Cu (copper), (110) facet, 5.0 Å film
functional: DFT (PBE)
remark: doubtful: it includes the strain energy of another functional's geometry
surface energy: 1.53 J/m²
experiment: Cu (Fm-3m): mean surface energy = 1.73 J/m²